Simulation summary

formula & symmetry & system & theory & remark & result & experimental value \\
\hline
AgO$_{3}$Sc & Pm-3m, No. 221 & - & PBEsol & doubtful & density of electronic states g(E) within roughly 0.2 eV on either side of the Fermi level 0.264 states/eV per atom & - \\
Al$_{4}$CoIr & Cmmm, No. 65 & -1.5% uniaxial strain along [100] & AM05 & - & density of electronic states g(E) within roughly 0.2 eV on either side of the Fermi level 0.434 states/eV per atom & - \\
MoTe$_{4}$Zr & P-6m2, No. 187 & - & PBEsol & - & density of electronic states g(E) within roughly 0.2 eV on either side of the Fermi level 0.336 states/eV per atom & - \\
Al$_{4}$TaTi & Amm2, No. 38 & - & r2SCAN & - & density of electronic states g(E) within roughly 0.2 eV on either side of the Fermi level 0.377 states/eV per atom & - \\
Al$_{2}$GaGeSr$_{2}$ & Pmm2, No. 25 & - & PBEsol & - & density of electronic states g(E) within roughly 0.2 eV on either side of the Fermi level 0.357 states/eV per atom & - \\
ordered Sn$_{0.5}$Ge$_{0.125}$Si$_{0.375}$ & R3m, No. 160 & +0.5% biaxial strain in the (0001) plane & PBEsol & - & density of electronic states g(E) within roughly 0.2 eV on either side of the Fermi level 0.195 states/eV per atom; ΔE vs. the undeformed cell 0.357 meV per atom; mean in-plane stress σ$_{∥}$ (positive = tensile) 0.452 GPa & - \\
CdLa$_{2}$MoO$_{6}$ & R-3, No. 148 & -2% biaxial strain in the (0001) plane & PBEsol & - & density of electronic states g(E) within roughly 0.2 eV on either side of the Fermi level 0.429 states/eV per atom; spin polarization near E$_{F}$ 100 %; highest spin moment of any atom 0.939 Bohr magnetons; ΔE vs. the undeformed cell 10.24 meV per atom; mean in-plane stress σ$_{∥}$ (positive = tensile) -5.597 GPa & - \\
HfP$_{2}$Sr & R-3m, No. 166 & at 1.5 GPa & r2SCAN & - & density of electronic states g(E) within roughly 0.2 eV on either side of the Fermi level 0.112 states/eV per atom & - \\
NbMoS4 & P-6m2 & +3% biaxial strain in the (0001) plane & PBE+D3(BJ) & - & density of electronic states g(E) within roughly 0.2 eV on either side of the Fermi level 0.473 states/eV per atom; ΔE vs. the undeformed cell 25.45 meV per atom; mean in-plane stress σ$_{∥}$ (positive = tensile) 7.033 GPa & - \\
Cu$_{4}$MgSn & F-43m, No. 216 & at 4 GPa & PBEsol & doubtful & density of electronic states g(E) within roughly 0.2 eV on either side of the Fermi level 0.140 states/eV per atom & - \\
Ni$_{3}$Sb$_{2}$Sn$_{2}$ & C2/m, No. 12 & - & PBEsol & - & density of electronic states g(E) within roughly 0.2 eV on either side of the Fermi level 0.446 states/eV per atom & - \\
AlIr & Pm-3m, No. 221 & on the lattice of CoAl & LDA (VWN) & - & density of electronic states g(E) within roughly 0.2 eV on either side of the Fermi level 0.153 states/eV per atom; Fermi-surface average of v$_{F}$ 4.798 10⁵ m/s & - \\
BiP$_{3}$Se$_{2}$Te$_{4}$ & Imm2, No. 44 & - & PW91 & - & density of electronic states g(E) within roughly 0.2 eV on either side of the Fermi level 0.491 states/eV per atom & - \\
Co$_{3}$Fe$_{4}$Ni & Pmm2, No. 25 & +2% biaxial strain in the (010) plane & PBE & - & density of electronic states g(E) within roughly 0.2 eV on either side of the Fermi level 1.018 states/eV per atom; spin polarization near E$_{F}$ -68.28 %; highest spin moment of any atom 2.597 Bohr magnetons & - \\
thorium diantimonide (ThSb$_{2}$) & P4/nmm, No. 129 & +1.5% biaxial strain in the (110) plane, other dimensions held & r2SCAN & - & density of electronic states g(E) within roughly 0.2 eV on either side of the Fermi level 0.374 states/eV per atom; ΔE vs. the undeformed cell 7.664 meV per atom; mean in-plane stress σ$_{∥}$ (positive = tensile) 2.609 GPa & - \\
AlCaCdSi$_{2}$ & P3m1, No. 156 & - & PW91 & - & density of electronic states g(E) within roughly 0.2 eV on either side of the Fermi level 0.388 states/eV per atom & - \\
Ag$_{3}$Cu$_{3}$Sn$_{2}$ & Pm, No. 6 & - & SCAN & - & density of electronic states g(E) within roughly 0.2 eV on either side of the Fermi level 0.275 states/eV per atom & - \\
In & Fm-3m & - & PBE & - & density of electronic states g(E) within roughly 0.2 eV on either side of the Fermi level 0.482 states/eV per atom; G$_{Hill}$ 2.72 GPa; Hill Young's modulus E$_{H}$ 7.97 GPa; elastic stiffness c11 36.90 GPa; elastic stiffness c12 36.56 GPa; elastic stiffness c44 8.27 GPa & In (A6 (tetragonal), I4/mmm): shear modulus = 3.63 GPa; In (I4/mmm): Young's modulus = 10.8 GPa (annealed) \\
NbTe$_{4}$W & - & free-standing 2D crystal & PBEsol & - & density of electronic states g(E) within roughly 0.2 eV on either side of the Fermi level 0.675 states/eV per atom & - \\
In$_{2}$Ni$_{3}$Sb$_{2}$ & C2/m, No. 12 & +4.5% shear strain between [100] and [010] & LDA & - & density of electronic states g(E) within roughly 0.2 eV on either side of the Fermi level 0.495 states/eV per atom & - \\
C40 vanadium disilicide & - & - & PBEsol & - & density of electronic states g(E) within roughly 0.2 eV on either side of the Fermi level 0.583 states/eV per atom & - \\
CdCuGaO$_{3}$ & P3m1, No. 156 & - & PBEsol & doubtful: the average over energy may be far from the value at the Fermi level itself, and can even change the other way & density of electronic states g(E) within roughly 0.2 eV on either side of the Fermi level 0.548 states/eV per atom & - \\
alpha-tin(II) oxide & - & -2% biaxial strain in the (001) plane & LDA & - & density of electronic states g(E) within roughly 0.2 eV on either side of the Fermi level 0.087 states/eV per atom; ΔE vs. the undeformed cell 8.468 meV per atom; mean in-plane stress σ$_{∥}$ (positive = tensile) -4.006 GPa & - \\
SmPd2Ga2 & I4/mmm & -1.6% uniaxial strain along [100] & r2SCAN & - & density of electronic states g(E) within roughly 0.2 eV on either side of the Fermi level 1.278 states/eV per atom; spin polarization near E$_{F}$ 57.95 %; highest spin moment of any atom 5.336 Bohr magnetons & - \\
GaSi & Fm-3m, No. 225 & - & PBEsol & - & density of electronic states g(E) within roughly 0.2 eV on either side of the Fermi level 0.416 states/eV per atom; Fermi-surface average of v$_{F}$ 13.67 10⁵ m/s; relative total energy (I-4m2 phase taken as zero) 49.62 meV per atom & - \\
Ga$_{2}$Ge$_{2}$Te$_{5}$ & P-3m1, No. 164 & - & LDA & - & density of electronic states g(E) within roughly 0.2 eV on either side of the Fermi level 0.385 states/eV per atom & - \\
HfAl & P4/mmm & - & PBEsol+SOC & - & density of electronic states g(E) within roughly 0.2 eV on either side of the Fermi level 0.757 states/eV per atom; Fermi-surface average of v$_{F}$ 5.001 10⁵ m/s & - \\
Ti4Mo2CN & P-3m1 & - & PBEsol & - & density of electronic states g(E) within roughly 0.2 eV on either side of the Fermi level 0.911 states/eV per atom & - \\
CoCuGeSi & Pm, No. 6 & +1.6% uniaxial strain along [010], other dimensions held & PBEsol & - & density of electronic states g(E) within roughly 0.2 eV on either side of the Fermi level 0.356 states/eV per atom; ΔE vs. the undeformed cell 1.854 meV per atom; σ (uniaxial, tension positive) 3.121 GPa & - \\
AgTh$_{2}$ & I4/mcm, No. 140 & - & BLYP & doubtful & density of electronic states g(E) within roughly 0.2 eV on either side of the Fermi level 1.313 states/eV per atom & - \\
BiGeSbSe$_{4}$ & R3m, No. 160 & - & LDA (VWN) & - & density of electronic states g(E) within roughly 0.2 eV on either side of the Fermi level 0.390 states/eV per atom & - \\
N$_{2}$ScTi & P4/mmm, No. 123 & at 15 GPa & PBEsol & - & density of electronic states g(E) within roughly 0.2 eV on either side of the Fermi level 0.268 states/eV per atom; Fermi-surface average of v$_{F}$ 7.006 10⁵ m/s & - \\